Compound, Space group, System, Theory, Remark, Result
monoclinic FeTeO3F, P21/c, "neutral O-site vacancy (V_O) (site 3 of 3), 48 atoms per supercell", HSE12, not the ground state, calculated energy gap between occupied and unoccupied states 1.424 eV; M_tot per cell 38 μ_B; highest spin moment of any atom 4.247 μ_B
ScHfAg, Pnma, "(001) surface, 18.1 Å film", HSE03, -, E_vac − E_F 3.75 eV
orthorhombic Ta5NbMo6(001), Immm, film thickness 6.8 Å, HSE06, -, E_vac − E_F 4.80 eV
tetragonal La2Pd3Ga4Sn, P-4m2, "neutral interstitial H atom (H_i), 30-atom supercell, elemental reference states", GGA-PBEsol, -, formation enthalpy -0.20 eV
monoclinic Be3Se2S, C2/m, -, LDA, -, hole effective mass m_h* harmonically averaged over directions 0.565 m_0; enthalpy of mixing ΔH_mix from the P-3m1 end members BeSe and BeS 1.922 meV per atom
tetragonal Ta2MoAlN2, P4/nmm, "Ga-on-Al substitution (Ga_Al), 1 of 8 replaced", r²SCAN, -, ΔE_sub 0.45 eV
rhombohedral GaAlAsSb, R3m, "Mg-on-Ga substitution (Mg_Ga) (next to 4 As), 1 of 8 replaced", HSE06, -, calculated maximum gap around the Fermi energy 0.811 eV; calculated energy gap between occupied and unoccupied states 0.000 eV
NbFeNiGa, I-4m2, "(100) surface, 5.8 Å film", HSE06, doubtful: it includes the strain energy of another functional's geometry, surface energy 2.72 J/m2
In4S3Se3, Cm, "neutral In vacancy (site 4 of 4), 30-atom cell", HSE06, -, calculated maximum gap around the Fermi energy 1.093 eV; calculated energy gap between occupied and unoccupied states 1.093 eV; M_tot per cell 1 μ_B; highest spin moment of any atom 0.436 μ_B
orthorhombic Au8Ag3Ga2, Cmmm, "neutral Ga on the Au site (Ga_Au) (9-fold site), 26 atoms per supercell", HSE06, -, electronic density of states near the Fermi level (within about 0.4 eV) 0.278 states/eV per atom
tetragonal LiCu3Cl4, I-42m, -, rSCAN, -, m_e* 0.35 m_0
monoclinic MnSnS4, P2/m, "ultrathin sheet, 1-layer", PBEsol+DMFT, -, largest local d moment surviving at long times in the paramagnet 3.146 μ_B; max. instantaneous d moment 3.380 μ_B
WMoS4, Cmm2, "sheet, 3 layers", optB88-vdW, -, valence band maximum below the vacuum level 5.50 eV
tetragonal Ta3Mo2Fe(110), P4/mmm, film thickness 4.5 Å, PET-OMat-S (machine-learned potential), -, surface energy 2.47 J/m2
rhombohedral CsAcS2(11-20), R-3m, film thickness 8.9 Å, r2SCAN+rVV10, -, valence band maximum below the vacuum level 4.27 eV
γ′-Pt3Al, -, -, HISS, -, calculated energy gap 0.00 eV
monoclinic Au2Ag7Ga2, C2/m, -, HSE06, -, electronic density of states near the Fermi level (within about 0.4 eV) 0.227 states/eV per atom
tetragonal Nb5S4(101), I4/m, film thickness 12.5 Å, r²SCAN, -, mean nearest-neighbour distance 2.491 angstrom; z_max − z_min of the slab's atomic positions 11.19 angstrom; shortest interatomic distance 2.372 angstrom
orthorhombic Ir4Cd3Si, Fmmm, -, GGA-PBEsol, -, electronic density of states near the Fermi level (within about 0.4 eV) 0.471 states/eV per atom
rhombohedral Ba2PtSi, R3m, -, r²SCAN, -, cell length a 4.364 angstrom; c lattice constant 27.13 angstrom
Cd2Hg2STe3, Cm, "(010) surface, 9.0 Å film", HSE06, doubtful: it includes the strain energy of another functional's geometry, surface energy 0.16 J/m2
BaGaTaO5, C2/c, "(110) surface, 10.7 Å film", r²SCAN, -, valence band maximum below the vacuum level 5.55 eV
monoclinic Cu4TiSiSe2Te4, Cm, -, MACE-MPA-0 (machine-learned potential), -, shear modulus (VRH average) 11.96 GPa; Hill-averaged Young's modulus 32.60 GPa; maximum phonon frequency at Γ (simulation cell) 309.4 1/cm; ν_H 0.363; longitudinal acoustic velocity (polycrystalline average) 3.148 km/s; shear sound speed (polycrystalline) 1.458 km/s
tetragonal AmOCl, P4/nmm, "Br-on-Cl substitution (Br_Cl), 1 of 8 replaced", r²SCAN, doubtful: the cell isn't fully relaxed, ΔE_sub 0.56 eV
TaPtAl, F-43m, -, r2SCAN+SOC, -, m_e* 0.19 m_0
hexagonal MoNi2, P6/mmm, -, GGA-PBEsol, -, electronic density of states near the Fermi level (within about 0.2 eV) 0.861 states/eV per atom; Fermi velocity averaged over the Fermi surface 4.054 10⁵ m/s; shear modulus (VRH average) 108.7 GPa; Hill-averaged Young's modulus 286.6 GPa; C11 445.5 GPa; C12 209.8 GPa
Ni3AgAl2, P4/mmm, -, LAK, -, electronic density of states near the Fermi level (within about 0.4 eV) 0.460 states/eV per atom
trigonal HfTi3As2P2, P3m1, -, GGA-PBEsol, without LO-TO splitting, top zone-centre optical mode 415 1/cm
VNi7, Amm2, -, r²SCAN, -, cell length a 4.006 angstrom; lattice constant b 4.948 angstrom; c lattice constant 8.577 angstrom; crystal density 9.019 g/cm³; mean nearest-neighbour distance 2.457 angstrom; average distance from V to its 12 nearest neighbors 2.471 angstrom
In5Cl3I2, C2/m, "(100) surface, 19.0 Å film", SCAN+rVV10, doubtful: it includes the strain energy of another functional's geometry, surface energy 0.05 J/m2
rhombohedral EuOF(0001), -, film thickness 6.4 Å, r²SCAN, -, valence band maximum below the vacuum level 6.09 eV
tetragonal K2CdSnS4(001), I-42m, film thickness 13.4 Å, HSE06, -, mean nearest-neighbour distance 2.596 angstrom; z_max − z_min of the slab's atomic positions 13.12 angstrom; shortest interatomic distance 2.359 angstrom